Calculated properties

Lu₄Te₃S₃ (Pm, monoclinic) / r2SCAN+D3(BJ) (remark: doubtful: it includes the strain energy of another functional's geometry) / energy relative to the composition-weighted average of Lu₂Te₃ and Lu₂S₃ in their P21/m forms: 33.76 meV atom⁻¹